Computed values

Compound; Case; Theory; Remark; Quadrupole coupling C_Q of ¹⁷O [MHz]; Field-gradient asymmetry η
InGaZnO₄ in a low-density amorphous state at 5.53 g/cm³; "O atom (bonded to 3 In and 1 Ga; 2.72 Å from the defect) at an O vacancy (charge +2; the missing O was bonded to 2 Ga and 3 Zn; nearest metals Zn at 2.1 Å, Ga at 2.2 Å, Zn at 2.4 Å, Zn at 2.4 Å and Ga at 2.8 Å)"; DFT (r2SCAN); "such values missed their lab check; a learned potential made the glass; includes a lasting rearrangement of the glass"; -2.98; 0.73